First-principles data

compound, space group, case, method, remark, result
PbCd5S2Se4, No. 8, +1.5% [010] uniaxial strain, PBE0, -, calculated minimum direct band gap 2.859 eV
C3Si5, No. 35, -, GFN1-xTB (tight binding), -, V/N 13.3 A^3/atom
TaNbC2, No. 51, -, DFT (PBEsol), -, softest optical mode frequency at q = 0 (negative if unstable) 117.5 cm-1
Al7N2P3As2, No. 44, -, GFN1-xTB (tight binding), -, V/N 18.5 A^3/atom
Cd2BiTaO6, No. 148, -, revPBE, doubtful: it includes the strain energy of another functional's geometry, enthalpy of formation -1.55 eV atom⁻¹
L12 TaCo3, Pm-3m, +1.5% biaxial strain in the (111) plane, DFT (PBEsol), -, DOS within ~0.2 eV of EF 1.038 states/eV per atom; mean Fermi speed 2.429 10⁵ m/s; average in-plane stress (σxx + σyy)/2 (tensile > 0) 8.153 GPa
ScAlN2, P3m1, at 10 GPa, DFT (PBEsol), -, average electron effective mass 0.50 m0
GeSi5N8, No. 82, "biaxial ε∥ = +1.5%, (001) plane", DFT (PBE), -, lattice parameter a 6.634 Å; length of lattice vector c 6.482 Å; ρ 3.785 g/cm³; average distance from each atom to its closest neighbor 1.767 Å; shortest bond length from N to its first coordination sphere 1.750 Å; distance from nitrogen to the furthest atom in its first coordination sphere 1.855 Å
CuBr, -, 2D slab, rSCAN, -, average electron effective mass 0.41 m0
GeSi2O6, C222, +1.5% biaxial strain in the (001) plane, PBE+D3(BJ), -, V/N 14.8 A^3/atom
TiVS4, No. 164, "biaxial ε∥ = -0.8%, (0001) plane", PBE+D3(BJ), -, strain perpendicular to the (0001) plane 0.578 %
FeSi, No. 216, -, DFT (r2SCAN), doubtful, energy relative to the P213 phase 1164 meV atom⁻¹